Computed values

Task: estimate the TASK result for the (V_O + F) complex near the SiO₂/Si₀.₅Ge₀.₅(001) interface, Si₀.₅Ge₀.₅ relaxed (0.0 Å into the amorphous SiO2 from interface 1) (remark: one site in one model; a metastable level in HSE06; its depth differs with its charge; the same calculation in HSE06 missed its lab check).
Answer: transition level above valence band of Si0.5Ge0.5 (+1/0) 0.04 eV and transition level above valence band of Si0.5Ge0.5 (0/-1) 0.42 eV